Calculated properties

PBEsol gives Si on Ti's site in a stack of amorphous Al2O3 between TiN(001) electrodes with 5.2 more O per nm² (1.0 Å from the electrode's outer plane at interface 1, at a site bonded to 5 N + 1 O, 8.6×10¹³ per cm²) (remark: one site in one model; the defect moves or rebonds away from this site; another form of the defect shifts it differently; only its sign was checked against measurements) a shift of the electron barrier (positive if the effective work function rises) of -0.21 eV. r2SCAN+rVV10 predicts that the reaction In-O + HBr → In-Br + H-O of one molecule with one In-O bond in In₂O₃ glass (at one 2.07 Å bond picked for a low transition state and for a low product, with the attacked In bonded to 5 O, and the leaving O to 3 In at angles of 93° and 115° to the bond) (remark: this method missed its lab check on reaction energies; a learned potential made the glass; other bonds change too; the search is unsure in glasses with a metal; the molecule splits at another bond first; the attacked bond doesn't fully break) has a reaction energy (from the free gas and the empty glass, negative if favourable) of -0.39 eV.